Simulation summary

compound & space group & case & theory & remark & surface energy [J/m2] \\
\hline
MgCu₂GeSe₄ (100) & I-42m & 14.3-Å-thick slab & HISS & doubtful: it includes the strain energy of another functional's geometry & 0.83 \\
θ-tantalum(III) nitride (11-20) & - & 5.9-Å-thick slab & SevenNet-0 (machine-learned potential) & - & 2.06 \\
AgAl (001) & P2₁/m & 13.3-Å-thick slab & r²SCAN & - & 0.99 \\
TaFePt₂ (100) & I4/mmm & 5.7-Å-thick slab & EAM (force field) & - & 2.37 \\
Hf₂ZrN (100) & Cmmm & 4.8-Å-thick slab & SevenNet-l3i5 (machine-learned potential) & - & 0.72 \\
YScSe₂ (11-20) & R3m & 9.6-Å-thick slab & r²SCAN & - & 1.01 \\
SrRuRhP₂ (100) & I-4m2 & 7.9-Å-thick slab & r2SCAN+SOC & doubtful: it includes the strain energy of another functional's geometry & 1.44 \\
La3RhNi2Sn3 & P-62m & (10-10) surface, 6.4 Å film & SevenNet-0 (machine-learned potential) & - & 0.82 \\
BaO (baria) & P6₃/mmc & (10-10) face, 7.8-Å-thick slab & HSE & - & 0.45 \\
Cu₂HgSiSeTe₃ (010) & Cm & 8.5-Å-thick slab & GGA-PBEsol & doubtful: the cells may differ in a second way, such as a distortion that only some of them made, so their differences needn't come from the stated change & 0.45 \\
Ag₄SnSb (110) & P4/mmm & 10.5-Å-thick slab & r²SCAN & - & 0.38 \\
HgZn4S4Se & Imm2 & (100) surface, 7.8 Å film & r²SCAN & - & 0.43 \\
Nb2CrMn & Fm-3m & (110) surface, 6.5 Å film & GGA-PBEsol & - & 2.90 \\
B2 potassium fluoride (110) & - & 9.0-Å-thick slab & PET-MAD-S 1.6 (machine-learned potential) & - & 0.39 \\
Pd7SnP2 & Fmmm & (110) surface, 7.9 Å film & HSE & doubtful: it includes the strain energy of another functional's geometry & 1.06 \\
SrZn2Sn2 & P21/m & (100) surface, 14.0 Å film & HSEsol & doubtful: it includes the strain energy of another functional's geometry & 0.69 \\